Computed values

1. YRuAl (P-6m2), on the lattice of YRuGa: HSE12s+SOC calculated band gap 0.0 eV
2. Nb<sub>4</sub>VCrC<sub>2</sub>N<sub>4</sub> (No. 8): GGA-PBEsol longitudinal sound speed in the polycrystalline material 8.697 km s⁻¹, transverse acoustic velocity v<sub>T</sub> in polycrystalline form 5.018 km s⁻¹, Debye characteristic temperature from elastic data 768.8 K
3. Cu2SnSiAs4 (I-42m): HSE calculated band gap 0.0 eV
4. MnFe2Si (Fm-3m), -1.6% biaxial strain in the (110) plane: HSE (remark: doubtful) frequency of the lowest Γ-point optical mode (negative values denote imaginary frequencies) -741.4 cm^-1